hexagonal Al₃Cu₂Sc (space group P6/mmm, hexagonal), Hf_Sc, 16.7% Hf doping | GGA-PBEsol | average DOS within approximately ±0.4 eV of the Fermi level: 0.331 states/eV per atom
monoclinic Cu₃MgNi₂ (space group C2/m, monoclinic), Co_Cu, substitution level 1/18 | GGA-PBEsol | average DOS within approximately ±0.4 eV of the Fermi level: 0.720 states/eV per atom | spin polarisation in the vicinity of the Fermi level: -12.74 % | net spin magnetization integrated over the cell: 1.899 μB | highest spin moment of any atom: 1.034 μB
triclinic Mo₄SSeTe₆ (space group P1, triclinic), Nb_Mo (site 2 of 4), substitution level 1/16 | r2SCAN+rVV10 | substitution energy E_sub: -1.22 eV
trigonal Hf₂O₉Pb₃Sn (space group P3m1, trigonal), P_O (site 2 of 3), substitution level 1/18 | GGA-PBEsol | substitution energy E_sub: 5.42 eV
monoclinic F₁₁NaTiZr₂ (space group C2/m, monoclinic) | GGA-PBEsol | average DOS within approximately ±0.4 eV of the Fermi level: 0.312 states/eV per atom | spin polarisation in the vicinity of the Fermi level: 85.07 % | highest spin moment of any atom: 1.228 μB
Sb2STe2 (space group P2/m), sheet, 2 layers | HSE06+D3 | calculated smallest valence-to-conduction band gap at the same k-point: 0.696 eV
orthorhombic As₃Ga₅In₃P₅ (space group Pmm2, orthorhombic), V_As (q = 0) (next to 2 Ga and 2 In), 32-atom supercell, elemental reference states | r2SCAN+D3(BJ) | formation energy: 2.55 eV
tetragonal InPdTi₂ (space group P4/mmm, tetragonal), Cᵢ (q = 0), 32-atom supercell | v2-sregTM (remark: doubtful: the average over energy may be far from the value at the Fermi level itself, and can even change the other way) | average DOS within approximately ±0.4 eV of the Fermi level: 1.096 states/eV per atom